DFT results

1. Mo4ZrTi in F-43m: GGA-PBEsol density of states N(E) averaged over approximately EF ± 0.2 eV 0.569 states/eV per atom
2. W2Ti3 in R-3m: r²SCAN density of states N(E) averaged over approximately EF ± 0.2 eV 1.077 states/eV per atom
3. Ta2V2CN in P3m1, on the lattice of Ta2Nb2CN: r2SCAN+SOC density of states N(E) averaged over approximately EF ± 0.2 eV 0.547 states/eV per atom
4. Rh5Ta in Cmmm: optB88-vdW density of states N(E) averaged over approximately EF ± 0.2 eV 0.816 states/eV per atom
5. In5IrLa in P4/mmm: r²SCAN density of states N(E) averaged over approximately EF ± 0.2 eV 0.314 states/eV per atom
6. Ga2CdZr in P4/mmm, pressure: 1.5 GPa: SG4 density of states N(E) averaged over approximately EF ± 0.2 eV 0.295 states/eV per atom, average vF 7.669 10⁵ m/s
7. GaIn3N3Sb in Pmm2: r2SCAN+SOC density of states N(E) averaged over approximately EF ± 0.2 eV 0.131 states/eV per atom
8. AgCuV2O4 in P-6m2: AM05+SOC density of states N(E) averaged over approximately EF ± 0.2 eV 0.590 states/eV per atom, maximum local spin moment 0.275 μB, largest absolute orbital contribution to an atom's magnetic moment 0.004 μB
9. AgNi2Co in R-3m: HSE06 (remark: doubtful: the cells may be in different spin or electronic states, so their differences needn't come from the stated change) density of states N(E) averaged over approximately EF ± 0.2 eV 0.316 states/eV per atom, spin polarization near the Fermi level -25.86 %, maximum local spin moment 2.023 μB
10. In5CuZr in P4/mmm: GGA-PBEsol density of states N(E) averaged over approximately EF ± 0.2 eV 0.439 states/eV per atom
11. Ni4TeS3 in Pm, +1.5% uniaxial strain parallel to [100]: LDA density of states N(E) averaged over approximately EF ± 0.2 eV 0.733 states/eV per atom
12. 211 MAX phase AlV2C, -3% uniaxial strain parallel to [11-20]: HSE06 density of states N(E) averaged over approximately EF ± 0.2 eV 0.390 states/eV per atom, strain energy per atom 10.03 meV per atom, uniaxial tensile stress (negative in compression) -9.225 GPa
13. GaIn3NAs3 in Amm2: GGA-PBEsol density of states N(E) averaged over approximately EF ± 0.2 eV 0.209 states/eV per atom
14. CrFeCoGa in F-43m, on the lattice of CrFeCoSi: optB86b-vdW (remark: doubtful) density of states N(E) averaged over approximately EF ± 0.2 eV 0.489 states/eV per atom, average vF 1.883 10⁵ m/s, spin polarization near the Fermi level 6.37 %, maximum local spin moment 2.293 μB
15. In4O5Te in C2/m: r2SCAN+rVV10 density of states N(E) averaged over approximately EF ± 0.2 eV 0.085 states/eV per atom
16. Ni5Mn in Cmmm: OFR2 density of states N(E) averaged over approximately EF ± 0.2 eV 0.865 states/eV per atom, spin polarization near the Fermi level -42.11 %, maximum local spin moment 3.411 μB
17. Si4GeSn3 in P2, +1.2% uniaxial strain parallel to [001]: r2SCAN+SOC density of states N(E) averaged over approximately EF ± 0.2 eV 0.015 states/eV per atom, strain energy per atom 0.948 meV per atom, uniaxial tensile stress (negative in compression) 1.029 GPa
18. Sn3Si2 in Imm2, -0.5% uniaxial strain parallel to [010]: GGA-PBEsol density of states N(E) averaged over approximately EF ± 0.2 eV 0.080 states/eV per atom, strain energy per atom 0.207 meV per atom, uniaxial tensile stress (negative in compression) -0.402 GPa
19. ZnBa2Si in Amm2: PBEsol+D3(BJ) density of states N(E) averaged over approximately EF ± 0.2 eV 0.748 states/eV per atom, average vF 1.740 10⁵ m/s
20. Ni5Nb in F-43m, pressure: 2 GPa: GGA-PBEsol density of states N(E) averaged over approximately EF ± 0.2 eV 0.762 states/eV per atom
21. AlIn2Ir3 in P4/mmm, biaxially strained by +2.4% in the (001) plane: LDA density of states N(E) averaged over approximately EF ± 0.2 eV 0.330 states/eV per atom
22. ZnPtHfMg in F-43m, pressure: 5 GPa: r²SCAN density of states N(E) averaged over approximately EF ± 0.2 eV 0.408 states/eV per atom, average vF 4.473 10⁵ m/s
23. Ti2C in Cmcm: vdW-DF-cx density of states N(E) averaged over approximately EF ± 0.2 eV 0.520 states/eV per atom
24. TaNb in Cmme: LDA density of states N(E) averaged over approximately EF ± 0.2 eV 1.493 states/eV per atom, average vF 4.328 10⁵ m/s